Computed values

According to r2SCAN, ScPb$_{2}$ (space group P2$_{1}$/m) has an elastic Debye temperature of 184.0 K.